Simulation summary

simple cubic Bi was studied in DFT-LDA, where its density of states within about 0.2 eV of the Fermi level equals 0.539 states/eV per atom and its mean Fermi velocity equals 17.18 10⁵ m/s.
WSe<sub>3</sub> (space group #221) was studied in DFT (PBE), where its volume equals 30 Å³/atom.